{"compound": "process GaH₂(AsH₃)(g) + e⁻ → GaH(AsH₃)(g) + H⁺(g) + 2e⁻", "method": "r2SCAN-D4//ωB97X-D3(BJ)", "remark": "not checked against measurements", "0 K thermochemical threshold energy [eV]": 15.65}
{"compound": "tetragonal (P42/nmc) Hf0.5Zr0.5O2 with Gd on 6.25% of the cation sites and compensating vacancies on 1.56% of the O sites", "system": "clamped to the polar phase's (111) plane at +3% biaxial strain, in its own lowest orientation, one quasi-random Hf15Zr15Gd2O63 cell", "method": "r2SCAN+rVV10", "remark": "the tetragonal cell is distorted, and is tetragonal only on average", "V per cation [Å3]": 34.60, "mean biaxial stress (tension positive) [GPa]": 5.3}
{"compound": "amorphous InGaZnO₄ (a-InGaZnO₄)", "system": "O atom (bonded to 2 In, 1 Ga and 1 Zn at 1.86 to 2.34 Å), undefected host, quenched structure no. 6", "method": "r2SCAN meta-GGA", "remark": "such values missed their lab check; a learned potential made the glass", "¹⁷O quadrupole coupling C_Q (eQV_zz/h) [MHz]": -3.56, "asymmetry parameter of the nuclear quadrupole interaction": 0.74}
{"compound": "orthorhombic Pca2₁ ZrO₂", "system": "coherently strained (001) film, -2% biaxial, single ferroelectric domain, 1-axis long, 3-axis parallel to the fluorite-referenced polarization", "method": "DFT-LDA", "remark": "not checked against measurements", "elastic modulus C11 [GPa]": 463, "elastic modulus C22 [GPa]": 399, "elastic modulus C33 [GPa]": 409, "elastic modulus C23 [GPa]": 153, "elastic modulus C13 [GPa]": 153, "elastic modulus C12 [GPa]": 214}
{"compound": "aqueous Si–N bond cleavage in Si(NHSiH₃)₃-NH₂ (Si3N4 cluster model) by H2O with the assistance of NH₃", "system": "extra explicit waters: 3, etchant: 1 M, mechanism: associative", "method": "LC-ωPBE-D3(BJ)/SMD//B3LYP-D4", "remark": "this method missed its lab check", "G(reactant complex) − G(separated reactants) at 25 °C [kJ/mol]": 24.1, "relative Gibbs energy of TS1 (Si-O bond forming and H transfer, 25 °C, separated reactants taken as zero) [kJ/mol]": 62.9, "relative Gibbs energy of intermediate 1 (adduct, 25 °C, separated reactants = 0) [kJ/mol]": 59.9, "free energy of the hydrogen-transfer transition state TS2 with respect to the isolated reactants at 25 °C [kJ/mol]": 59.4, "G(INT2, adduct) − G(separated reactants) at 25 °C [kJ/mol]": 8.5, "Gibbs energy ΔG of the post-reactive complex relative to the reactants at infinite separation (25 °C) [kJ/mol]": -25.6}
{"compound": "Ta₃P", "space_group": "#133", "method": "rev-vdW-DF2", "shortest P-Ta interatomic distance [Å]": 2.572, "shortest Ta-Ta interatomic distance [Å]": 2.665}
{"compound": "alpha-Al2O3", "space_group": "R-3c", "system": "interstitial Ru, charge +2, atom: Al with 6 O at 1.81 to 2.07 Å and 1 Ru at 2.27 Å, 2.3 Å from the defect", "method": "PBEsol ΔSCF on r2SCAN geometries", "remark": "such values missed their lab check, which had only other elements", "Al 2p core-electron binding energy shift (ΔCEBE) relative to the pristine lattice [eV]": 0.79}
{"compound": "*Al(CH₃)₂ClI → *Al(CH₃)₂I + *Cl on Al₃Ti(110) (Al-terminated)", "method": "harmonic transition-state theory on optB88-vdW//rev-vdW-DF2", "remark": "the same calculation in rev-vdW-DF2 missed its lab check on barriers; an adsorbate has partly split; a lower path, on which other bonds change too, may exist", "lg(k_rev/s⁻¹) at 300 °C, site-normalised, unit coverages": 7.5}
{"compound": "gas-phase dissociation ZrEtCl3⁻ → ZrCl3 + C2H5⁻", "method": "ωB97M-V//ωB97X-D3(BJ)", "remark": "not checked against measurements", "ΔE of dissociation at 0 K [eV]": 4.29}
{"compound": "bare Si(100), with buckled dimers (p(2×2))", "system": "recoil ejection of Si from the surface, kick along the outward normal to the Si atom, which has 4 Si-Si bonds to the surface and lies 1.46 Å below the highest atom, 1.18 nm² cell at 0 K", "method": "RPBE on r2SCAN geometries", "remark": "the same calculation in r2SCAN missed its lab check on differences between elements' cohesive energies", "neutral Si removal energy at frozen geometry [eV]": 7.33}
{"compound": "beta-Si₃N₄ (0001) surface, 6.0 NH₂/nm² + 6.0 NH/nm²", "system": "reaction N-MoCl4* + N2H4 → N-MoCl3(NHNH2)* + HCl (co-reactant's ligand exchange; following N-H* + MoCl5 → N-MoCl4* + HCl; the grafted Mo is bonded to one N of the surface; one surface proton has also moved), periodic surface cell, 1.50 nm²", "method": "r2SCAN+rVV10", "zero-point vibrational contribution to ΔE_ads in the pre-reaction state [eV]": 0.09, "zero-point vibrational energy (ZPVE) correction to the reaction energy between separated reactants and separated products [eV]": -0.11}
{"compound": "amorphous HfO2 between Ti3AlC(001) electrodes", "system": "Hf atom (bonded to 5 O at 2.05 to 2.32 Å, 1 Al at 2.76 Å and 1 Ti at 2.84 Å; 1.8 Å into the amorphous HfO2 from the electrode's outer plane) in a stack", "method": "r2SCAN ΔSCF", "remark": "atoms' shifts narrowly missed their lab check; one small model of the interface; the stack's own moments are left out; a final state screened by an electron from the metal, up to 1 eV under the poorly screened one; the oxide's binding energies are probably too high", "EB^F(Hf 4f, solid) − EB^V(Hf 4f, HfF₄ gas) [eV]": -10.10}
{"compound": "bare GaN(10-10) with an in-plane strain of +3.0%", "system": "reaction NH3(g) → NH2* + H* (dissociative adsorption; NH2 goes to the Ga atom and H to the N atom) at two bonded surface atoms (bare Ga and bare N), periodic surface cell, 1.40 nm²", "method": "rev-vdW-DF2//r2SCAN+rVV10", "remark": "not checked against measurements", "binding energy before reaction (negative if bound) [eV]": -1.42, "energy of reaction, from isolated reactants to product [eV]": -1.73}
{"compound": "Ti substituting for Si at the coincidence interface of C54 TiSi2(001) with Si-terminated 3C-SiC(111)", "system": "antisite coverage of one per 0.59 nm², surface unit cells matched 3:7, relative rotation 10.7°, 1.6% and 1% strain on SiC, a < b < c setting", "method": "RPBE", "remark": "the same calculation in r2SCAN missed its lab check; an idealized interface, with no sites tried inside the SiC", "per-antisite change in the ideal work of separation (Rice–Wang), TiSi₂ fracture surface, negative if embrittling [eV]": 0.41}
{"compound": "wurtzite AlN with Be on 12.5% of the cation sites and Si on 12.5% of the cation sites", "system": "stress-free, one quasi-random Al36Be6Si6N48 cell", "method": "r2SCAN+rVV10", "open-circuit LA velocity along c, vL^D [km s⁻¹]": 11.01}
{"compound": "hydrogenated amorphous silicon carbonitride (SiCN:H) with 39% H (modelled as Si36N22C28H54)", "system": "reaction Si-H + H2S → Si-SH + H2 of one molecule with one Si-H bond, at one 1.49 Å bond picked as typical, with the attacked Si bonded to H at 1.49, N at 1.74, N at 1.75 and C at 1.88 Å, and the leaving H to 1 Si", "method": "r2SCAN+rVV10", "remark": "this method missed its lab check on reaction energies; the glass is a bond-switching model", "Gibbs energy of reaction ΔrG (25 °C, by-product as a free gas, all partial pressures 1 bar) [eV]": -0.32, "Gibbs energy of reaction ΔrG (400 °C, by-product as a free gas, all partial pressures 1 bar) [eV]": -0.20, "Gibbs energy of reaction ΔrG (900 °C, by-product as a free gas, all partial pressures 1 bar) [eV]": -0.09}